First-principles data

compound; symmetry; system; functional; remark; ²⁷Al nuclear quadrupole coupling constant (NQCC) [MHz]; spin density integrated over the atom's Voronoi cell [electrons]
α-Al2O3; R-3c; F on O's site next to La on Al's site, charge 0, spin 1/2, about C1 symmetry, nucleus: Al with 5 O at 1.81 to 2.03 Å, with the most spin; DD-PBE0 on HSE06 geometries; this charge is never the stable one; -11.5; 0.335